Simulation summary

formula & space group & functional & remark & enthalpy of mixing ΔH_mix from the F-43m end members VCoSi and VCoGe [meV/atom] \\
\hline
V4Co4Si3Ge & P-43m, No. 215 & SCAN & doubtful: it includes the strain energy of another functional's geometry & 0.124 \\
V4Co4SiGe3 & P-43m, No. 215 & SCAN & doubtful: it includes the strain energy of another functional's geometry & -0.168 \\